Calculated properties

O vacancy holding one H in amorphous In-Hf oxide (In:Hf = 5:1), mean over sites, Fermi level at the conduction band minimum, against ½O2 and ½H2 by DD-PBE0 (remark: a learned potential made the glass; not checked against measurements; some of its traps are shallow in r2SCAN, and may ionise in a larger cell) => E^f (q = -1) 4.13 eV
wurtzite AlN (P63mc), Be on Al's site next to Si on Al's site, charge 0, C1 symmetry, local vibrational mode: the 2nd highest of 2, mostly of atoms other than the defect's Si and Be, in a phonon gap by DFT-r2SCAN => mode kinetic energy fraction on the defect Be 0.09, normalized kinetic energy distribution (KED) weight in the mode for a neighboring N atom 1.78 Å away from the defect's Si 0.09, normalized kinetic energy distribution (KED) weight in the mode for a neighboring N atom 1.82 Å away from the defect's Be 0.07, normalized kinetic energy distribution (KED) weight in the mode for a neighboring N atom 1.79 Å away from the defect's Be 0.04, normalized kinetic energy distribution (KED) weight in the mode for a neighboring N atom 1.80 Å away from the defect's Si 0.04
splitting of adsorbed SiH3Cl into adsorbed SiH3 and one chlorine adatom on Si-terminated NbSi2(10-12) with silicon predeposited at an areal density of 13.7 atoms/nm², 1.53 nm² cell by RPBE//rev-vdW-DF2 (remark: not checked against measurements; the surface itself rearranges; the layer has a lower arrangement that the search missed) => energy change of the surface reaction, each species adsorbed on its own -1.04 eV
hydroxylated (101) face of α-cristobalite SiO2 with 4.9 OH nm⁻² present as single silanols, band of the skeletal bend at C bonded to O and Ru (mixed with the symmetric Ru-C stretch of C bonded to O and Ru; skeletal bend at Ru bonded to six C and O; the 2nd highest in wavenumber of 3 such; one mode per cell) at the reacting site after the step Ru(chd)(CO)3 → Ru(chd)(CO)2* + CO (chd = 1,3-cyclohexadiene), 1.6 nm² cell by DFT-PBEsol (remark: such values missed their lab check in r2SCAN+rVV10; the product may have lower forms) => harmonic vibrational wavenumber ν̃ 485 1/cm
the reaction AlH(CH3)2I* + Cu* → AlH(CH3)I* + Cu(CH3)* on Al/Cu-terminated θ-CuAl2(101) by harmonic transition-state theory on optB88-vdW//rev-vdW-DF2 (remark: the same calculation in rev-vdW-DF2 missed its lab check on barriers; a bond is so stretched that an adsorbate may be little more than its pieces; the barrier may be far too high, as the path may not begin at the reactant's lowest pose; only an estimate, as no saddle converged; further bonds break past the saddle) => log10 of the forward rate constant in s⁻¹ at 200 °C, per site at unit coverages 0.9, log10 of the forward rate constant in s⁻¹ at 300 °C, per site at unit coverages 2.8, log10 of the forward rate constant in s⁻¹ at 400 °C, per site at unit coverages 4.2
interstitial H in amorphous In-Si-Zn-O with an In:Si:Zn atomic ratio of 3:1:2, 145-atom sample no. 5 by DD-PBE0 (remark: a learned potential made the glass; not checked against measurements) => thermodynamic transition level (+1/-1) below EC (most favorable site per charge state, only hydride configurations at q = -1) -0.34 eV, depth of the thermodynamic transition level ε(+1/-1) below the CBM, using the most stable site for each charge 0.04 eV
RuCl2(CO)3* → RuCl(CO)3* + Cl* on Ru(0001) precovered with 7.9 CO/nm², 1.02 nm² cell by RPBE//rev-vdW-DF2 => apparent activation energy relative to the gas-phase reactant 1.55 eV, ΔETS relative to the clean surface (gas-phase reference for both) 4.23 eV
non-crystalline Ga-Zn oxide of metal composition Ga:Zn = 5:1, O atom (bonded to 2 Ga and 2 Zn at 1.85 to 2.13 Å), defect-free, quenched sample 6 by HSE06 on r2SCAN geometries (remark: such values missed their lab check; a learned potential made the glass) => nuclear quadrupole coupling constant C_Q of ¹⁷O 3.78 MHz
non-crystalline In-Ga oxide of metal composition In:Ga = 2:1, O atom (bonded to 1 In and 2 Ga; 2.95 Å from the defect) at an O vacancy holding one H (charge +1; as H on metal; the missing O was bonded to 4 In; nearest metals In at 2.2 Å, In at 2.2 Å, In at 2.5 Å, In at 2.6 Å and Ga at 3.6 Å) by LAK on r2SCAN geometries (remark: such values missed their lab check; a learned potential made the glass) => nuclear quadrupole coupling constant C_Q of ¹⁷O 5.29 MHz
GaSb, boron diffusing interstitially, path: the lowest for long-range travel, charge +1 by DFT-r2SCAN (remark: a rival form or path lies close; not checked against measurements) => lowest eigenvalue of the saddle-point elastic dipole tensor relative to the orientation-averaged ground state (positive for lattice expansion) -2.0 eV, intermediate principal component of the activation elastic dipole, saddle point minus orientation-averaged ground state (positive if it expands the crystal) 2.8 eV, largest principal value of the saddle-point elastic dipole tensor relative to the orientationally averaged ground-state dipole tensor (positive for lattice expansion) 9.8 eV
4H-SiC slab with SiO2-covered polar surfaces, Si atom (bonded to 3 C at 1.84 to 1.85 Å; 2.2 Å from the defect's centre; 1.2 Å into the 4H-SiC from the interface at the Si face (0001) of 4H-SiC) at an O vacancy with added F (charge 0; spin moment 1 μB; 1.0 Å into the amorphous SiO2 from the interface at the Si face (0001) of 4H-SiC) in a stack by DFT-HSE06 (remark: one small model of the interface) => IAO partial charge on Si in the ground state 0.91 e
reaction SiCl4* → SiCl3* + Cl* on Si-terminated NiSi2(111) precovered with 5.2 Cl per nm², 1.15 nm² cell by r2SCAN+rVV10//rev-vdW-DF2 (remark: the same calculation in rev-vdW-DF2 missed its lab check on clean surfaces' barriers) => transition-state energy relative to the adsorbed reactant 1.41 eV, transition-state energy relative to the separately adsorbed products 1.72 eV, apparent activation energy relative to the gas-phase reactant 0.90 eV